r²SCAN run on CaOBr [C2/m] finished: frequency of the lowest Γ-point optical mode (negative values denote imaginary frequencies) = 62.19 cm-1, direction-averaged lattice contribution to the thermal conductivity at room temperature = 2.850 W/m·K, mean κ_lat of the monoisotopic crystal at room temperature = 2.863 W/m·K